DFT results

Crystal; Case; Theory; Remark; Potential energy (relative to the slab at rest and the projectile far away) [eV]
GaN(0001) with three Cl for every four top Ga atoms; one impact of a neutral 25 eV Ar atom, incident normal to the surface, aimed at a point 0.1 Å from the highest Ga atom, on a line 1.78 Å from Cl 1.8 Å above the top and 1.85 Å from Cl 1.8 Å above the top, slab at 0 K, at the time of maximum force acting on the projectile; RPBE on r2SCAN geometries; "not checked against measurements; one trajectory, not a mean"; 12.02
Si(111) fully capped with H on top Si sites, 5.2 nm⁻² of which have been exchanged for Cl; one impact of a neutral 25 eV Ar atom, θ = 0°, impact point 0.1 Å from the uppermost Si atom, impact parameter 0.10 Å to an H at +1.5 Å and 0.10 Å to an Si at 0 Å relative to the top, T_s = 0 K, at the instant of maximum projectile force; r2SCAN+rVV10 on r2SCAN geometries; "not checked against measurements; one trajectory, not a mean"; 7.29
rearranged a-Si3N4 + F + NH system; one impact of a neutral 15 eV Ar atom, normal incidence at 0 K, aimed 0.1 Å off the highest Si, the path missing an F 0.6 Å above the top by 0.69 Å and an Si 0.8 Å below the top by 0.10 Å, when the force on the projectile is largest; DFT (r2SCAN); "not checked against measurements; one trajectory, not a mean; a learned potential made the glass"; 4.98